DFT results

A surface Rh atom (bonded to 9 Rh, and to S of the adsorbate; 0.1 Å above the adsorbate-free surface's top heavy atom) beside intact adsorbed SOCl2 on bare Rh(111) surface (coverage 1.01 per nm²) was studied in PBEsol ΔSCF on r2SCAN+rVV10 geometries (remark: at best metastable, as a reacted form is lower), where its Rh 3d5/2 binding energy (referenced to the Fermi level, calibrated to one measured line) equals 307.25 eV and its Rh 3d5/2 binding energy shift relative to the substrate peak equals 0.04 eV.